formula & case & functional & remark & result \\
\hline
otherwise H-covered Si(110) & band of the bend of SiH bonded to three Si (the higher in wavenumber of 2 such; 2 modes per cell) at the reacting site after the step Si2H6(g) → SiH3* + SiH3* (at two bonded surface atoms (bare Ge and bare Ge)), 1.3 nm² cell & r2SCAN+rVV10 & not checked against measurements; the product may have lower forms & infrared band strength per cell for out-of-plane polarisation 0.0 km/mol \\
α-cristobalite SiO$_2$(101) slab bearing 4.9 single silanols (≡Si-OH) per square nanometer of surface & band of the O-H stretch of OH bonded to Ge (one mode per cell) at the reacting site before the step Ge-O-H* + HfCl4 → Ge-O-HfCl3* + HCl (earlier: GeCl4 binds at O-H and loses Cl as HCl, then H2O replaces the grafted group's Cl with OH, releasing HCl (three times)), 1.6 nm² surface cell & PBEsol & not checked against measurements; rough, from few k-points & integrated IR absorption intensity per cell, summed over both in-plane polarisations 7.8 km/mol \\